DFT results

TiCrC2 (R-3m), (11-20) surface, 8.8 Å film
functional: DFT-PBE
remark: doubtful: it includes the strain energy of another functional's geometry
surface energy σ: 2.79 J m⁻²

anti-CdI2-type Ti2O (P-3m1), (11-20) surface, 4.4 Å film
functional: SevenNet-0 (machine-learned potential)
surface energy σ: 1.56 J m⁻²

Y3C2Br (P-3m1), (11-20) surface, 3.6 Å film
functional: DFT (LDA)
surface energy σ: 1.32 J m⁻²

RuIr2NiAl4(10-10) surface (#166), slab thickness = 4.8 Å
functional: DFT-PBEsol
surface energy σ: 2.56 J m⁻²

CrB-type NbB (Cmcm), (001) surface, 9.5 Å film
functional: DFT-PBE
remark: doubtful: it includes the strain energy of another functional's geometry
surface energy σ: 3.18 J m⁻²

YScO3 (P3m1), (11-20) surface, 7.1 Å film
functional: DFT-PBEsol
remark: doubtful: it includes the strain energy of another functional's geometry
surface energy σ: 1.34 J m⁻²

RhPtO4(010) surface (#65), slab thickness = 9.6 Å
functional: DFT-PBE
remark: doubtful: it includes the strain energy of another functional's geometry
surface energy σ: 0.91 J m⁻²

LuYPCl(11-20) surface (#160), slab thickness = 3.9 Å
functional: PET-OMAD-S (machine-learned potential)
surface energy σ: 0.95 J m⁻²